{"formula": "ZnLa2N2", "sg": "I4/mmm, no. 139", "xc": "SOGGA", "cell volume per atom [Å3/atom]": 17.3}
{"formula": "ordered Cd0.2Mg0.8S0.4Se0.6", "sg": "R3m, no. 160", "xc": "LDA", "cell volume per atom [Å3/atom]": 24.4}
{"formula": "Ir2Al3", "sg": "I4/mmm", "xc": "BEEF-vdW", "cell volume per atom [Å3/atom]": 14.2}
{"formula": "AgAlSnTeS3", "sg": "P1", "xc": "PBEsol", "cell volume per atom [Å3/atom]": 25.5}